Calculated properties

- Ca2PtAu (space group P4/mmm): MACE-MPA-0 (machine-learned potential) G_VRH 24.45 GPa, Young's modulus (Voigt–Reuss–Hill average) 64.02 GPa, C11 82.15 GPa, C12 43.64 GPa, C13 42.56 GPa, C33 81.33 GPa
- RbClF (space group I4/mmm): PBEsol G_VRH 9.35 GPa, Young's modulus (Voigt–Reuss–Hill average) 24.62 GPa, C11 34.36 GPa, C12 16.48 GPa, C13 10.28 GPa
- Mg3NiIn3Ge2 (space group P-62m): MACE-MPA-0 (machine-learned potential) G_VRH 13.26 GPa, Young's modulus (Voigt–Reuss–Hill average) 36.79 GPa, C11 69.78 GPa, C12 49.00 GPa, C13 47.14 GPa, C33 65.34 GPa
- Ta2Rh2In (space group I4/mmm): PET-OMat-S (machine-learned potential) G_VRH 42.48 GPa, Young's modulus (Voigt–Reuss–Hill average) 116.6 GPa, C11 210.8 GPa, C12 166.4 GPa, C13 135.3 GPa, C33 144.8 GPa
- KPbIrH6 (space group P3m1): PBEsol G_VRH 9.38 GPa, Young's modulus (Voigt–Reuss–Hill average) 24.10 GPa, C11 56.36 GPa, C12 20.28 GPa
- KIn2F7 (space group Cmmm): PET-MAD-S 1.6 (machine-learned potential) G_VRH 30.80 GPa, Young's modulus (Voigt–Reuss–Hill average) 81.61 GPa, maximum zone-centre vibrational frequency of the computational cell 548.2 cm-1, Poisson's ratio (Hill) 0.325, longitudinal wave speed c_L in a polycrystal 5.161 km/s, transverse wave speed c_T in a polycrystalline solid 2.628 km/s
- YNi2Zn4 (space group I4/mmm): PET-OMat-S (machine-learned potential) G_VRH 45.80 GPa, Young's modulus (Voigt–Reuss–Hill average) 119.7 GPa, C11 157.4 GPa, C12 99.06 GPa, C13 50.74 GPa, C33 213.1 GPa
- In2Al2BAs4P (space group Cm): PET-OMat-S+D3(BJ) (machine-learned potential) G_VRH 33.75 GPa, Young's modulus (Voigt–Reuss–Hill average) 87.54 GPa, maximum zone-centre vibrational frequency of the computational cell 598.1 cm-1, ΔH_mix relative to In2Al2BP5 (Cm) and In2Al2BAs5 (Cm) 23.72 meV/atom, Poisson's ratio (Hill) 0.297, empirical-model Hv 5.097 GPa
- CoAl3 (space group P-3m1): SevenNet-l3i5 (machine-learned potential) G_VRH 26.95 GPa, Young's modulus (Voigt–Reuss–Hill average) 74.68 GPa, C11 148.3 GPa, C12 90.15 GPa, C13 83.96 GPa, C33 167.6 GPa
- Fe8Ni2In3Ga (space group Pm): PET-OMat-S (machine-learned potential) G_VRH 50.66 GPa, Young's modulus (Voigt–Reuss–Hill average) 133.7 GPa, maximum zone-centre vibrational frequency of the computational cell 282.2 cm-1, ΔH_mix relative to Fe4NiGa2 (R-3m) and Fe4NiIn2 (R-3m) 10.65 meV/atom, Poisson's ratio (Hill) 0.319, longitudinal wave speed c_L in a polycrystal 4.727 km/s
- PuAl4 (space group Imma): PET-OMat-S (machine-learned potential) (remark: not the ground state) G_VRH 47.98 GPa, Young's modulus (Voigt–Reuss–Hill average) 118.2 GPa, Poisson's ratio (Hill) 0.232, longitudinal wave speed c_L in a polycrystal 4.692 km/s, transverse wave speed c_T in a polycrystalline solid 2.771 km/s, Debye temperature (elastic) 344.3 K
- Cd4HgSeTe4 (space group P1): Stillinger-Weber (force field) G_VRH 20.18 GPa, Young's modulus (Voigt–Reuss–Hill average) 52.58 GPa, maximum zone-centre vibrational frequency of the computational cell 226.9 cm-1, ΔH_mix relative to Cd5SeTe4 (I-4) and Hg5SeTe4 (I-4) 1.453 meV/atom, Poisson's ratio (Hill) 0.303, longitudinal wave speed c_L in a polycrystal 3.363 km/s
- ZrWCoSi2 (space group I-4m2): SevenNet-0 (machine-learned potential) G_VRH 29.19 GPa, Young's modulus (Voigt–Reuss–Hill average) 83.40 GPa, C11 199.2 GPa, C12 195.9 GPa, C13 173.2 GPa, C33 276.7 GPa
- Hf2Sn3Se10 (space group C2/m): r2SCAN+D3(BJ) G_VRH 18.98 GPa, Young's modulus (Voigt–Reuss–Hill average) 47.39 GPa, Poisson's ratio (Hill) 0.248
- La2CoPtGe4 (space group Amm2): SevenNet-0 (machine-learned potential) G_VRH 21.85 GPa, Young's modulus (Voigt–Reuss–Hill average) 60.83 GPa, Poisson's ratio (Hill) 0.392, longitudinal wave speed c_L in a polycrystal 3.840 km/s, transverse wave speed c_T in a polycrystalline solid 1.620 km/s, Debye temperature (elastic) 199.3 K
- BeCd3Te2Se2 (space group Cmm2): PBEsol G_VRH 18.98 GPa, Young's modulus (Voigt–Reuss–Hill average) 50.63 GPa, maximum zone-centre vibrational frequency of the computational cell 425.1 cm-1, ΔH_mix relative to BeCd3Se4 (P-43m) and BeCd3Te4 (P-43m) 15.96 meV/atom, Poisson's ratio (Hill) 0.334, longitudinal wave speed c_L in a polycrystal 3.663 km/s
- Cu2ZnAl2 (space group Pmmn): SevenNet-l3i5 (machine-learned potential) G_VRH 29.59 GPa, Young's modulus (Voigt–Reuss–Hill average) 81.14 GPa, Poisson's ratio (Hill) 0.371, longitudinal wave speed c_L in a polycrystal 5.107 km/s, transverse wave speed c_T in a polycrystalline solid 2.313 km/s, Debye temperature (elastic) 316.3 K
- Ca2ZnNSb (space group P4/mmm): PET-OMAD-S (machine-learned potential) G_VRH 54.38 GPa, Young's modulus (Voigt–Reuss–Hill average) 130.2 GPa, C11 138.9 GPa, C12 16.86 GPa, C13 46.14 GPa, C33 156.4 GPa
- HgP2 (space group P63/mmc): PBEsol G_VRH 17.91 GPa, Young's modulus (Voigt–Reuss–Hill average) 45.00 GPa, C11 114.7 GPa, C12 24.14 GPa, C13 13.01 GPa
- Cs2InBr5 (space group P4/mmm): r²SCAN G_VRH 5.39 GPa, Young's modulus (Voigt–Reuss–Hill average) 13.87 GPa, C11 20.16 GPa, C12 1.64 GPa, C13 5.35 GPa, C33 38.43 GPa
- TlCrO2Cl2 (space group Pmm2): rVV10 G_VRH 18.50 GPa, Young's modulus (Voigt–Reuss–Hill average) 47.94 GPa, maximum site-projected spin moment 2.523 μB, Poisson's ratio (Hill) 0.295
- Ti5Pd6Al (space group Immm): PET-OMat-S (machine-learned potential) G_VRH 37.77 GPa, Young's modulus (Voigt–Reuss–Hill average) 104.2 GPa, maximum zone-centre vibrational frequency of the computational cell 298.2 cm-1, Poisson's ratio (Hill) 0.380, longitudinal wave speed c_L in a polycrystal 4.912 km/s, transverse wave speed c_T in a polycrystalline solid 2.160 km/s
- NbRhCoGa (space group F-43m): PET-OMat-S (machine-learned potential) G_VRH 73.03 GPa, Young's modulus (Voigt–Reuss–Hill average) 193.8 GPa, C11 255.2 GPa, C12 152.1 GPa, C44 92.22 GPa, Poisson's ratio (Hill) 0.327
- Co3PdPtNi3 (space group Fmmm): EAM (force field) G_VRH 60.65 GPa, Young's modulus (Voigt–Reuss–Hill average) 164.3 GPa, maximum zone-centre vibrational frequency of the computational cell 290.3 cm-1, ΔH_mix relative to Co3Pt2Ni3 (Pmmm) and Co3Pd2Ni3 (Pmmm) 5.831 meV/atom, Poisson's ratio (Hill) 0.355, longitudinal wave speed c_L in a polycrystal 4.854 km/s